{"compound": "N on O's site in a stack of monoclinic HfO2(001) between TiN(111) electrodes", "system": "1.1 Å from the electrode's outer plane at interface 1, at a site bonded to 2 Hf + 1 Ti, 6.3×10¹³ per cm²", "method": "GGA-PBEsol", "remark": "one site in one model; the defect moves or rebonds away from this site; not checked against measurements", "formation energy at the electrode's Fermi level (against N2 molecules and O2 molecules) [eV]": 2.77}